First-principles data

[r2SCAN] sinoite (disilicon dinitride oxide), B_Si-F_O complex, charge 0 (remark: such values missed their lab check): initial-state N 1s core-level binding energy shift relative to the pristine crystal for an atom 3.8 Å from the defect center (higher value of 2 inequivalent site types at that distance) = 0.08 eV, O 1s E_B(defective) − E_B(pristine) in the initial-state picture for an atom 4.2 Å from the defect centre = -0.12 eV
[r2SCAN] β-silicon nitride (P6_3/m, #176), H_i-O_i complex, charge +1 (remark: such values missed their lab check): N 1s E_B(defective) − E_B(pristine) in the initial-state picture for an atom 1.7 Å from the defect centre = 4.05 eV, N 1s E_B(defective) − E_B(pristine) in the initial-state picture for an atom 2.3 Å from the defect centre = 0.90 eV, N 1s E_B(defective) − E_B(pristine) in the initial-state picture for an atom 2.6 Å from the defect centre = 0.50 eV, N 1s E_B(defective) − E_B(pristine) in the initial-state picture for an atom 2.7 Å from the defect centre = 0.52 eV, N 1s E_B(defective) − E_B(pristine) in the initial-state picture for an atom 2.8 Å from the defect centre = 0.57 eV, N 1s E_B(defective) − E_B(pristine) in the initial-state picture for an atom 2.9 Å from the defect centre = 0.36 eV